DFT results

We ran HSE06 on cesium hexafluoroniobate in R-3, No. 148 and found that its theoretical band-gap energy is 7.67 eV.

We ran HSE06 on BaCaB2O5 in P21/c and found that its theoretical band-gap energy is 6.27 eV.

When Sr3PtAu in P2_1/c, No. 14 is calculated with r2SCAN, the theoretical band-gap energy is 0.00 eV.

We ran r2SCAN+rVV10 on Cs4Hg2ZnBi2 in C2/m, No. 12 and found that its theoretical band-gap energy is 0.77 eV.

When Y2TiNi3Ge4 in P-4m2 is calculated with HSE06, the theoretical band-gap energy is 0.00 eV.

When Hg2Ta2O7 in Fd-3m, No. 227 is calculated with HSE06, the theoretical band-gap energy is 2.09 eV. When it is measured, the band gap is 1.8 eV.

When C5H5Br2N3 in Pbcn, No. 60 is calculated with HSE06, the theoretical band-gap energy is 3.64 eV.

When Cs2PdBr2F2 in Pmm2, No. 25 is calculated with HSE06, the theoretical band-gap energy is 2.98 eV.

When CrTi(PO4)2 in P1, No. 1 is calculated with HSE06, the theoretical band-gap energy is 1.63 eV.

We ran r2SCAN+rVV10 on AgAuSnSe4 in Imma, No. 74 and found that its theoretical band-gap energy is 0.00 eV.

When TaPd6Au5 in Cmmm is calculated with HSE06, the theoretical band-gap energy is 0.00 eV.

We ran HSE06 on Tl2Sc2USe6 in C2/m, No. 12 and found that its theoretical band-gap energy is 1.74 eV.

When Na2AgPdBr6 in P1, No. 1 is calculated with r2SCAN+rVV10, the theoretical band-gap energy is 0.00 eV.

We ran HSE06 on La2Rh2PdSi3 in Amm2 and found that its theoretical band-gap energy is 0.00 eV.

When K5AgBr6 in C2/m is calculated with HSE06, the theoretical band-gap energy is 4.40 eV.

When ScVO3 in Pnma is calculated with HSE06, the theoretical band-gap energy is 2.70 eV.

We ran GW (G0W0@r2SCAN) on Sr2MnGaO5 in Ima2, No. 46 and found that its theoretical band-gap energy is 2.79 eV.

We ran HSE06 on CuGa2AsTe2 in I-4m2, No. 119 and found that its theoretical band-gap energy is 0.94 eV.

When Ni12InSn3 in P4/mmm is calculated with r2SCAN, the theoretical band-gap energy is 0.00 eV.

We ran r2SCAN on Rb2TlAsF6 in R3, No. 146 and found that its theoretical band-gap energy is 4.55 eV.

We ran HSE06 on CeAuSn in P6_3/mmc, No. 194 and found that its theoretical band-gap energy is 0.00 eV.

We ran HSE06 on Bi3BO6 in Pnma, No. 62 and found that its theoretical band-gap energy is 3.23 eV.

We ran HSE06 on Tl2TiI4Cl2 in C2/m, No. 12 and found that its theoretical band-gap energy is 1.74 eV.

When Ba2La2Cu2Ti2O11 in P4/mmm, No. 123 is calculated with HSE06, the theoretical band-gap energy is 2.66 eV.

We ran HSE06 on Li2HgGeO4 in I-42m, No. 121 and found that its theoretical band-gap energy is 2.54 eV.

When Mg2Pd3Au3 in Pmmm, No. 47 is calculated with r2SCAN, the theoretical band-gap energy is 0.00 eV.

When Th2Al2Se in R-3m is calculated with r2SCAN+rVV10, the theoretical band-gap energy is 0.00 eV.

We ran HSE06 on U2S3I2 in C2/m, No. 12 and found that its theoretical band-gap energy is 1.02 eV.

We ran HSE06 on K3LiMn2Br9 in P-3m1, No. 164 and found that its theoretical band-gap energy is 0.00 eV.

When Fr2BaP2O6 in R-3m, No. 166 is calculated with HSE06, the theoretical band-gap energy is 5.67 eV.

When MgS in P42/mnm is calculated with HSE06, the theoretical band-gap energy is 4.49 eV.

When Y5Mn2Te2 in Cmcm, No. 63 is calculated with r2SCAN+rVV10, the theoretical band-gap energy is 0.00 eV.